Crystal; Theory; Result
gas-phase abstraction Pt(MeCp)(CH3)3 + CF3 → Pt(MeCp)(CH2)(CH3)2 + CHF3; ωB97X-D3(BJ); "q_Hirshfeld(Pt) in product 1 0.49 e; newly formed C–H bond distance in product 2 1.10 Å; Mayer bond order of the new C-H bond in the second product 0.99; q(C) (Hirshfeld, second product) 0.21 e"
gas-phase abstraction Pt(CH3)3Cp + O → Pt(CH2)(CH3)2Cp + OH; ωB97X-D3(BJ); "q_Hirshfeld(Pt) in product 1 0.50 e; newly formed O–H bond distance in product 2 0.98 Å; Mayer bond order of the new O-H bond in the second product 0.99; q(O) (Hirshfeld, second product) -0.17 e"